## missing N atom near the SiO₂-on-Si₃N₄ interface, 5.0 Å into the amorphous Si3N4 from interface 2, at a site bonded to 3 Si
HSE06 results
remark: one site in one model; one charge is only metastable; the glass itself may hold the carrier; not converged with the cell's size; this method missed its lab check
Fermi level above the amorphous Si₃N₄ VBM at which charge states -2 and -3 have equal formation energy: 4.64 eV
trap level (-2/-3) below E_C of a-Si₃N₄: -0.20 eV
Fermi level above the amorphous SiO₂ VBM at which charge states -2 and -3 have equal formation energy: 6.98 eV
trap level (-2/-3) below E_C of a-SiO₂: 0.49 eV